formula  system  functional  remark  result
H-decorated V_O near the interface between the (100) face of orthorhombic Hf<sub>0.5</sub>Zr<sub>0.5</sub>O<sub>2</sub> and amorphous SiO<sub>2</sub>  3.0 Å deep in the o-phase Hf<sub>0.5</sub>Zr<sub>0.5</sub>O<sub>2</sub>, relative to interface 1  HSE06 hybrid DFT  one site in one model; a nearby site is lower; a lower state of another sort isn't counted; the passivant doesn't stay bonded at the defect; its depth differs with its charge; not checked against measurements  binding energy (positive if bound) relative to interstitial H 6.2 Å into the orthorhombic Hf0.5Zr0.5O2 (Fermi level at the VBM of orthorhombic Hf0.5Zr0.5O2) 0.37 eV; binding energy (positive if bound) relative to interstitial H 6.2 Å into the orthorhombic Hf0.5Zr0.5O2 (Fermi level at mid-gap of orthorhombic Hf0.5Zr0.5O2) 0.37 eV
3C-SiC (F-43m) with Zn on 1.56% of the Si sites (7.6×10²⁰ cm⁻³)  periodic array of neutral dopants, at the undoped r2SCAN lattice, no spin-orbit coupling  TASK on r2SCAN geometries  not checked against measurements  calculated forbidden energy gap of the dopant-free host 1.990 eV